Relaxed structures from a DFT study of the ligand transfer F* + SOCl2 → Cl* + SOFCl, which hands Cl to a top Mg atom (originally bonded to 5 F) on MgF2(110)

They can include metastable forms and reference structures, such as a clean host or a free molecule. Learned potentials proposed many of the starting structures, and made any amorphous part.

A slab (Cl2F96Mg48OS), relaxed in r2SCAN+rVV10 with the first 40 atoms held:
148
Lattice="13.0206 0 0 6.5103 12.1487 0 0 0 27.5" pbc="T T F"
F 0.002 -0.001 6
F 6.512 -0.001 6
F 6.512 3.036 6
F 13.023 3.036 6
F 6.512 6.074 6
F 13.022 6.073 6
F 6.512 9.111 6
F 13.022 9.111 6
Mg 6.51 1.518 7.135
Mg 13.02 1.518 7.135
Mg 6.51 4.555 7.135
Mg 13.02 4.555 7.135
Mg 6.51 7.592 7.135
Mg 13.02 7.592 7.135
Mg 6.51 10.629 7.135
Mg 13.02 10.629 7.135
F 2.028 1.517 7.167
F 4.482 1.518 7.162
F 8.538 1.517 7.167
F 10.992 1.518 7.162
F 4.481 4.555 7.162
F 8.538 4.554 7.167
F 10.992 4.554 7.162
F 15.048 4.555 7.167
F 4.481 7.592 7.162
F 8.538 7.591 7.167
F 10.992 7.591 7.162
F 15.048 7.592 7.167
F 8.538 10.629 7.167
F 10.992 10.629 7.162
F 15.048 10.629 7.167
F 17.503 10.629 7.162
Mg 3.255 -0.001 7.346
Mg 9.765 -0.001 7.346
Mg 3.255 3.036 7.346
Mg 9.765 3.036 7.346
Mg 3.255 6.074 7.346
Mg 9.765 6.073 7.346
Mg 9.765 9.11 7.346
Mg 16.275 9.111 7.346
F 6.506 0 8.549
F 6.506 3.038 8.547
F 6.506 6.072 8.547
F 13.017 6.074 8.55
F 6.506 9.11 8.55
F 13.016 9.112 8.549
F 13.017 3.037 8.551
F 19.528 12.147 8.55
F 3.263 0.006 9.258
F 9.771 0 9.257
F 3.265 3.042 9.269
F 9.77 3.037 9.258
F 3.264 6.063 9.265
F 9.77 6.074 9.258
F 9.772 9.109 9.256
F 16.283 9.108 9.256
Mg 0.004 -0.001 10.534
F 1.299 1.517 10.531
F 5.219 1.516 10.547
F 7.814 1.516 10.518
Mg 9.769 1.518 10.529
F 11.722 1.515 10.534
Mg 6.515 3.034 10.521
Mg 13.024 3.035 10.534
F 7.813 4.555 10.52
Mg 9.769 4.555 10.528
F 11.722 4.555 10.535
F 14.318 4.555 10.539
Mg 6.515 6.077 10.521
Mg 13.024 6.074 10.532
F 5.217 7.593 10.541
F 7.813 7.595 10.517
Mg 9.768 7.592 10.53
F 11.722 7.593 10.536
F 14.319 7.595 10.526
Mg 16.277 7.589 10.534
Mg 6.513 9.112 10.534
Mg 13.023 9.111 10.533
F 7.81 10.626 10.522
Mg 9.766 10.628 10.523
F 11.724 10.629 10.537
F 14.322 10.629 10.52
Mg 16.278 10.632 10.525
F 18.234 10.63 10.539
Mg 13.024 12.145 10.53
Mg 3.258 1.524 10.55
Mg 3.257 4.552 10.574
F 5.221 4.556 10.56
F 9.756 0.003 11.807
F 3.253 3.023 11.837
F 9.761 3.038 11.806
F 9.758 6.072 11.808
F 16.267 6.094 11.819
F 9.759 9.107 11.807
F 16.269 9.122 11.795
F 9.755 12.129 11.795
F 6.574 3.029 12.507
F 13.001 3.027 12.514
F 6.573 6.089 12.506
F 13.007 6.085 12.514
F 6.536 9.11 12.521
F 13.025 9.119 12.519
F 6.516 12.14 12.519
F 13.059 12.139 12.515
Mg 9.767 0.004 13.719
Mg 9.791 3.037 13.715
Mg 9.78 6.073 13.717
Mg 9.765 9.107 13.718
Mg 16.282 9.119 13.701
Mg 9.769 12.14 13.702
F 4.511 1.481 13.808
Mg 3.259 3.023 13.794
F 4.52 4.58 13.783
Mg 6.533 4.56 13.848
F 15.041 4.553 13.817
Mg 16.265 6.084 13.753
F 4.496 7.612 13.849
F 2.028 1.487 13.891
Mg 6.51 1.513 13.906
F 8.543 1.534 13.935
F 11 1.513 13.901
Mg 13.035 1.513 13.934
F 8.55 4.549 13.928
F 11.004 4.559 13.902
Mg 13.04 4.555 13.919
Mg 6.507 7.588 13.931
F 8.541 7.579 13.937
F 10.997 7.594 13.901
Mg 13.026 7.597 13.927
F 15.044 7.623 13.892
Mg 6.514 10.625 13.936
F 8.541 10.62 13.917
F 10.998 10.623 13.897
Mg 13.025 10.631 13.937
F 15.053 10.636 13.92
F 17.508 10.634 13.893
F 6.509 0.013 15.07
F 13.026 3.039 15.064
F 6.437 3.059 15.055
F 6.459 6.038 15.06
F 13.038 6.075 15.064
F 6.502 9.101 15.076
F 13.015 9.113 15.075
F 19.52 12.142 15.075
O 3.55 3.136 15.921
Cl 3.232 5.947 16.456
S 4.381 4.135 16.578
Cl 4.145 3.795 18.578

A slab (Cl2F96Mg48OS), relaxed in r2SCAN+rVV10 with the first 40 atoms held:
148
Lattice="13.0206 0 0 6.5103 12.1487 0 0 0 27.5" pbc="T T F"
F 0.002 -0.001 6
F 6.512 -0.001 6
F 6.512 3.036 6
F 13.023 3.036 6
F 6.512 6.074 6
F 13.022 6.073 6
F 6.512 9.111 6
F 13.022 9.111 6
Mg 6.51 1.518 7.135
Mg 13.02 1.518 7.135
Mg 6.51 4.555 7.135
Mg 13.02 4.555 7.135
Mg 6.51 7.592 7.135
Mg 13.02 7.592 7.135
Mg 6.51 10.629 7.135
Mg 13.02 10.629 7.135
F 2.028 1.517 7.167
F 4.482 1.518 7.162
F 8.538 1.517 7.167
F 10.992 1.518 7.162
F 4.481 4.555 7.162
F 8.538 4.554 7.167
F 10.992 4.554 7.162
F 15.048 4.555 7.167
F 4.481 7.592 7.162
F 8.538 7.591 7.167
F 10.992 7.591 7.162
F 15.048 7.592 7.167
F 8.538 10.629 7.167
F 10.992 10.629 7.162
F 15.048 10.629 7.167
F 17.503 10.629 7.162
Mg 3.255 -0.001 7.346
Mg 9.765 -0.001 7.346
Mg 3.255 3.036 7.346
Mg 9.765 3.036 7.346
Mg 3.255 6.074 7.346
Mg 9.765 6.073 7.346
Mg 9.765 9.11 7.346
Mg 16.275 9.111 7.346
F 6.507 0.001 8.549
F 6.507 3.038 8.547
F 13.018 3.036 8.55
F 6.507 6.072 8.547
F 13.017 6.074 8.55
F 6.508 9.109 8.549
F 13.017 9.111 8.549
F 19.528 12.147 8.549
F 3.261 0.005 9.257
F 9.769 0.001 9.257
F 3.263 3.044 9.268
F 9.766 3.036 9.258
F 3.263 6.066 9.268
F 9.767 6.073 9.258
F 9.769 9.109 9.257
F 16.282 9.105 9.257
Mg 0.003 -0.001 10.532
F 1.298 1.517 10.531
Mg 3.257 1.523 10.545
F 5.217 1.517 10.542
F 7.812 1.517 10.522
Mg 9.768 1.518 10.53
F 11.721 1.516 10.531
Mg 6.513 3.033 10.521
Mg 13.022 3.036 10.533
F 7.811 4.555 10.527
Mg 9.768 4.555 10.529
F 11.721 4.555 10.53
F 14.317 4.555 10.539
Mg 6.513 6.077 10.521
Mg 13.022 6.074 10.532
F 5.217 7.593 10.542
F 7.812 7.592 10.522
Mg 9.768 7.592 10.53
F 11.721 7.594 10.532
F 14.319 7.593 10.531
Mg 16.278 7.587 10.545
Mg 6.513 9.113 10.531
Mg 13.023 9.111 10.532
F 7.81 10.628 10.522
Mg 9.767 10.627 10.524
F 11.724 10.628 10.534
F 14.321 10.63 10.521
Mg 16.277 10.631 10.524
F 18.234 10.63 10.534
Mg 13.023 12.146 10.531
Mg 3.255 4.555 10.572
F 5.22 4.555 10.558
F 9.759 0.003 11.807
F 3.254 3.024 11.831
F 9.761 3.038 11.808
F 9.762 6.072 11.808
F 16.275 6.085 11.831
F 9.759 9.107 11.807
F 16.271 9.126 11.795
F 9.761 12.132 11.795
F 6.558 3.028 12.509
F 12.997 3.028 12.512
F 6.558 6.082 12.51
F 12.997 6.082 12.512
F 6.54 9.115 12.516
F 13.02 9.12 12.516
F 6.509 12.139 12.516
F 13.05 12.144 12.516
Mg 9.766 0.002 13.72
Mg 9.784 3.036 13.717
Mg 9.784 6.073 13.717
Mg 9.765 9.107 13.719
Mg 16.283 9.118 13.702
Mg 9.774 12.14 13.702
F 4.504 1.497 13.822
Mg 3.241 3.025 13.776
F 4.506 4.554 13.837
Mg 6.529 4.555 13.841
F 15.034 4.555 13.813
Mg 16.262 6.085 13.775
F 4.504 7.613 13.822
F 2.022 1.482 13.874
Mg 6.508 1.514 13.917
F 8.54 1.532 13.928
F 10.996 1.514 13.902
Mg 13.027 1.511 13.926
F 8.546 4.555 13.916
F 11.001 4.555 13.91
Mg 13.036 4.555 13.922
Mg 6.508 7.595 13.918
F 8.54 7.577 13.928
F 10.996 7.596 13.902
Mg 13.027 7.598 13.926
F 15.043 7.627 13.875
Mg 6.515 10.627 13.937
F 8.542 10.622 13.914
F 10.998 10.624 13.895
Mg 13.025 10.631 13.937
F 15.053 10.636 13.915
F 17.509 10.634 13.895
F 6.504 0.011 15.07
F 13.038 3.033 15.06
F 6.472 3.066 15.063
F 6.471 6.043 15.064
F 13.037 6.076 15.06
F 6.504 9.099 15.07
F 13.016 9.113 15.072
F 19.526 12.146 15.072
Cl 3.326 2.963 16.43
Cl 3.328 6.145 16.43
S 4.789 4.553 16.703
O 5.145 4.552 18.085

A slab (ClF95Mg48), relaxed in r2SCAN+rVV10 with the first 40 atoms held:
144
Lattice="13.0206 0 0 6.5103 12.1487 0 0 0 27.5" pbc="T T F"
F 0.002 -0.001 6
F 6.512 -0.001 6
F 6.512 3.036 6
F 13.023 3.036 6
F 6.512 6.074 6
F 13.022 6.073 6
F 6.512 9.111 6
F 13.022 9.111 6
Mg 6.51 1.518 7.135
Mg 13.02 1.518 7.135
Mg 6.51 4.555 7.135
Mg 13.02 4.555 7.135
Mg 6.51 7.592 7.135
Mg 13.02 7.592 7.135
Mg 6.51 10.629 7.135
Mg 13.02 10.629 7.135
F 2.028 1.517 7.167
F 4.482 1.518 7.162
F 8.538 1.517 7.167
F 10.992 1.518 7.162
F 4.481 4.555 7.162
F 8.538 4.554 7.167
F 10.992 4.554 7.162
F 15.048 4.555 7.167
F 4.481 7.592 7.162
F 8.538 7.591 7.167
F 10.992 7.591 7.162
F 15.048 7.592 7.167
F 8.538 10.629 7.167
F 10.992 10.629 7.162
F 15.048 10.629 7.167
F 17.503 10.629 7.162
Mg 3.255 -0.001 7.346
Mg 9.765 -0.001 7.346
Mg 3.255 3.036 7.346
Mg 9.765 3.036 7.346
Mg 3.255 6.074 7.346
Mg 9.765 6.073 7.346
Mg 9.765 9.11 7.346
Mg 16.275 9.111 7.346
F 13.018 0.01 8.534
F 6.514 3.034 8.543
F 6.514 6.072 8.544
F 13.011 6.059 8.527
F 6.51 9.116 8.545
F 13.022 9.12 8.545
F 13.02 12.146 8.546
F 13.013 3.033 8.555
F 3.235 0.01 9.263
F 9.8 3.034 9.261
F 3.224 3.058 9.283
F 16.257 6.044 9.281
F 9.787 6.067 9.261
F 9.761 9.121 9.257
F 16.276 9.107 9.259
F 16.297 12.145 9.262
Mg 6.51 0.006 10.529
Mg 3.256 1.529 10.546
F 5.215 1.512 10.518
F 7.822 1.508 10.503
Mg 9.767 1.51 10.528
Mg 6.511 3.033 10.521
Mg 13.023 3.031 10.515
F 5.219 4.549 10.544
F 7.822 4.549 10.507
Mg 9.767 4.556 10.534
Mg 6.51 6.068 10.524
Mg 13.02 6.112 10.463
F 5.218 7.589 10.518
F 7.819 7.592 10.506
Mg 9.766 7.599 10.53
F 11.713 7.623 10.464
F 14.312 7.618 10.495
Mg 16.277 7.581 10.547
Mg 6.51 9.093 10.53
Mg 13.019 9.129 10.531
F 7.808 10.615 10.511
Mg 9.764 10.634 10.536
F 11.718 10.642 10.53
F 14.322 10.642 10.536
Mg 16.276 10.62 10.536
F 18.231 10.614 10.503
Mg 6.508 12.115 10.477
F 1.27 1.51 10.584
F 11.734 1.512 10.568
F 11.736 4.547 10.579
F 14.285 4.555 10.593
Mg 3.255 4.56 10.678
F 9.798 0.002 11.823
F 9.783 3.026 11.805
F 9.798 6.074 11.815
F 9.767 9.113 11.814
F 16.278 9.12 11.811
F 9.734 12.144 11.817
F 3.245 2.954 11.851
F 16.258 6.156 11.856
F 12.893 6.244 12.411
F 6.509 0.004 12.513
F 6.62 2.99 12.483
F 6.619 6.104 12.485
F 6.507 9.096 12.522
F 13.005 9.135 12.523
F 6.486 12.03 12.453
F 12.911 2.987 12.65
F 14.903 4.548 13.381
F 4.571 4.566 13.45
Mg 13.007 4.734 13.586
Mg 3.239 0.044 13.731
Mg 13.015 1.336 13.7
Mg 9.721 3.024 13.707
Mg 9.765 6.087 13.731
Mg 9.759 9.132 13.731
Mg 16.267 9.058 13.724
Mg 16.272 12.116 13.739
F 4.455 1.531 13.92
Mg 6.491 1.523 13.923
F 8.561 1.486 13.914
F 1.941 1.563 13.932
Mg 3.27 3.136 13.865
F 11.034 4.502 13.911
Mg 6.501 4.551 13.864
F 8.568 4.564 13.895
Mg 3.243 5.978 13.898
F 4.478 7.569 13.93
Mg 6.497 7.556 13.935
F 8.544 7.607 13.908
F 10.988 7.606 13.941
F 15.021 7.574 13.933
Mg 13.011 10.649 13.934
F 15.047 10.603 13.9
F 17.502 10.605 13.926
F 8.521 10.657 13.915
F 10.975 10.659 13.905
F 11.032 1.542 13.962
Mg 13.02 7.644 13.955
Mg 6.501 10.555 13.952
F 12.989 0.009 15.017
F 6.538 3.052 15.019
F 6.522 6.032 15.037
F 12.995 6.005 14.954
F 6.526 0.013 15.065
F 6.531 9.069 15.092
F 12.989 9.144 15.091
Cl 3.089 4.462 15.908
